Computed values

- Bi₂CuScS₅ in Cmc2₁, p-type carriers: r2SCAN + spin-orbit coupling (remark: The undoped crystal's own electrons and holes change the coefficient by 10 μV/K or more up to 10¹⁸ per cm³ at 600 K and up to 10¹⁹ at 900 K, and the second set's often at heavier doping and lower temperature too. Those values, of which some even have their sign reversed, hang on the gap, and on giving electrons and holes the same relaxation time. r2SCAN usually makes a gap too narrow. HSE06 gives these bands a gap of 1.32 eV) maximum power factor per unit relaxation time (PF/τ) at 300 K 7.0 ×10¹⁰ W/(m K² s), maximum power factor per unit relaxation time (PF/τ) at 600 K 13 ×10¹⁰ W/(m K² s), maximum power factor per unit relaxation time (PF/τ) at 900 K 22 ×10¹⁰ W/(m K² s)
- InGeTe₃ in R3̄, p-type carriers: HSE06 + spin-orbit coupling peak thermoelectric power factor per relaxation time at 300 K for a thermopower magnitude of 100 μV/K or more 6.7 ×10¹⁰ W/(m K² s)
- CdSnSbAs in I212121, holes: r2SCAN + spin-orbit coupling (remark: The undoped crystal's own electrons and holes change the coefficient by 10 μV/K or more up to 10¹⁹ per cm³ at 300 K, up to 10¹⁹ at 600 K and up to 10²⁰ at 900 K, and the second set's often at heavier doping and lower temperature too. Those values, of which some even have their sign reversed, hang on the gap, and on giving electrons and holes the same relaxation time. r2SCAN usually makes a gap too narrow. HSE06 gives these bands a gap of 0.01 eV) maximum power factor per unit relaxation time (PF/τ) at 300 K 5.1 ×10¹⁰ W/(m K² s), maximum power factor per unit relaxation time (PF/τ) at 600 K 20 ×10¹⁰ W/(m K² s), maximum power factor per unit relaxation time (PF/τ) at 900 K 39 ×10¹⁰ W/(m K² s)
- ordered In₀.₂Ga₀.₈Sb in R3m, conduction-band electrons: HSE06 + spin-orbit coupling peak thermoelectric power factor per relaxation time at 300 K for a thermopower magnitude of 100 μV/K or more 0.68 ×10¹⁰ W/(m K² s), peak thermoelectric power factor per relaxation time at 600 K for a thermopower magnitude of 100 μV/K or more 29 ×10¹⁰ W/(m K² s)
- K₂NaInP₂ in Ibam, conduction-band electrons: r2SCAN + spin-orbit coupling maximum power factor per unit relaxation time (PF/τ) at 300 K 16 ×10¹⁰ W/(m K² s), maximum power factor per unit relaxation time (PF/τ) at 600 K 40 ×10¹⁰ W/(m K² s), maximum power factor per unit relaxation time (PF/τ) at 900 K 58 ×10¹⁰ W/(m K² s)
- ordered Ba₀.₂Sr₀.₈S in Immm, conduction-band electrons: r2SCAN + spin-orbit coupling maximum power factor per unit relaxation time (PF/τ) at 300 K 9.4 ×10¹⁰ W/(m K² s), maximum power factor per unit relaxation time (PF/τ) at 600 K 26 ×10¹⁰ W/(m K² s), maximum power factor per unit relaxation time (PF/τ) at 900 K 48 ×10¹⁰ W/(m K² s)
- CuHg2AlSe4 in I-4, holes: r2SCAN + spin-orbit coupling (remark: The undoped crystal's own electrons and holes change the coefficient by 10 μV/K or more up to 10¹⁸ per cm³ at 300 K, up to 10¹⁹ at 600 K and up to 10²⁰ at 900 K, and the second set's often at heavier doping and lower temperature too. Those values, of which some even have their sign reversed, hang on the gap, and on giving electrons and holes the same relaxation time. r2SCAN usually makes a gap too narrow. HSE06 gives these bands a gap of 0.82 eV) maximum power factor per unit relaxation time (PF/τ) at 300 K 15 ×10¹⁰ W/(m K² s), maximum power factor per unit relaxation time (PF/τ) at 600 K 42 ×10¹⁰ W/(m K² s), maximum power factor per unit relaxation time (PF/τ) at 900 K 60 ×10¹⁰ W/(m K² s)
- pyrite-type PtAs₂, p-type carriers: HSE06 + spin-orbit coupling maximum power factor per unit relaxation time (PF/τ) at 300 K 26 ×10¹⁰ W/(m K² s), maximum power factor per unit relaxation time (PF/τ) at 600 K 76 ×10¹⁰ W/(m K² s), maximum power factor per unit relaxation time (PF/τ) at 900 K 130 ×10¹⁰ W/(m K² s)